Simulation summary

We ran SevenNet-l3i5 (machine-learned potential) on a neutral interstitial boron atom (B_i) in CoZr6As2 (P31m, no. 157) (27-atom supercell, elemental reference states) and found that its ΔE_f is -0.23 eV.